First-principles data

[DFT-PBEsol] CrB-type zirconium monosilicide, In replacing Zr, 1/12 substitution: substitution energy = 3.98 eV
[DFT-PBEsol] hexagonal As1 La1 Pd1 in P6_3/mmc, Zn replacing As, 1/8 substitution: substitution energy = 2.31 eV
[DFT-HSE06] monoclinic Mg1 S4 Zn3 in Cm, Al replacing Zn (site 1 of 3), 1/12 substitution (remark: doubtful: it includes the strain energy of another functional's geometry): substitution energy = 1.53 eV
[r²SCAN+SOC] Ca3Pd9B2Ge in P-3, La substituting for Ca (12-fold site), 1 in 9 (remark: doubtful: it includes the strain energy of another functional's geometry): substitution energy = -0.35 eV
[DFT-HSE06] 2H-barium nickelate in P6_3/mmc, Fe replacing Ni, 1/6 substitution (remark: doubtful: it includes the strain energy of another functional's geometry): substitution energy = -1.01 eV
[DFT (LDA)] wolframite-type scandium tantalate, As replacing Sc, 1/4 substitution (remark: doubtful: it includes the strain energy of another functional's geometry): substitution energy = 7.81 eV
[OFR2] trigonal vanadium diboride in P-3m1, Te replacing B, 1/36 substitution (remark: doubtful: it includes the strain energy of another functional's geometry): substitution energy = 11.46 eV
[r²SCAN+D3(BJ)] Pd3Bi in Pmma, Si substituting for Bi (site 2 of 2), 1 in 8: substitution energy = -0.30 eV